DFT results

We ran ωB97M-V/SMD//B3LYP-D4 on the reaction of HCl with AlCl2(H2O)–NH2 (model compound for AlN) that cleaves the Al–N linkage in aqueous solution (route starting with metal binding of the new group, in 1 M pre-associated etchant with 3 extra explicit solvent waters) (remark: this method missed its lab check; the change with temperature is unreliable; the metal has fewer neighbors than in many solids, so may react far more easily than its film; the metal may hold too few waters; ωB97M-V's barriers on metals are below measured ones) and found that its Gibbs energy barrier at 80 °C (largest rise from the reactants or any minimum reached first) is 83.7 kJ/mol and its log10 of the Eyring rate per bond in s⁻¹ (80 °C, 1 mol/L of preassociated etchant) is 0.5.